Calculated properties

## a 4-atom Rh cluster on bare monoclinic HfO2(-111), lowest heaped or upright form
r2SCAN+rVV10 results
r_min(Rh-Rh) within the cluster: 2.40 Å
closest contact with a surface O atom: 2.15 Å
cluster net charge from Bader analysis: 0.06 e
Hirshfeld net spin population N↑ − N↓ of the cluster: 1.8 μ_B
E_adh, frozen free-cluster reference (positive = bound): 5.69 eV